Formula & Symmetry & System & Theory & Ir Mössbauer isomer shift with respect to iridium metal [mm/s] \\
\hline
SnIr2Ca2 & #71 & iridium-193 Mössbauer spectra & r2SCAN & 1.34 \\